Q: What does HSE06-D3(BJ)//r2SCAN+rVV10 with a ωB97M-V cluster correction give for the etch step (*O)2SiF2 + COF2(g) → (*O)SiF3 + *OCOF (COF2 breaking the Si-O back bond) on α-quartz SiO2(0001) with a geminal silanol density of 9.7 nm⁻² (cell area 1.44 nm²) (remark: r2SCAN+rVV10 missed its lab check on barriers)?
A: The forward barrier from the adsorbed state is 2.75 eV, the E(TS) − E(separated reactants) is 2.39 eV, the energy barrier for the reverse reaction is 1.64 eV and the E_a,overall (largest value of later-state energy minus earlier-state energy) is 2.75 eV.

Q: What does optB88-vdW//r2SCAN+rVV10 give for the reaction Si-H* + Si2Cl6 → Si-Si(SiCl3)Cl2* + HCl on H-capped silicon (100)-(2×1) surface, one H on each atom of the dimers (surface cell area 1.18 nm²) (remark: r2SCAN+rVV10 missed its lab check on barriers)?
A: The activation energy E_a referenced to the adsorbed state is 1.79 eV and the apparent barrier (transition state vs. separated reactants) is 1.14 eV.